DFT results

compound & space group & method & density of states within about 0.4 eV of the Fermi level [states/eV per atom] & spin polarisation near the Fermi level [%] & largest spin moment on one atom [μB] \\
\hline
GdNi2Pd2In & Imm2, no. 44 & r2SCAN & 0.629 & 14.42 & 6.833 \\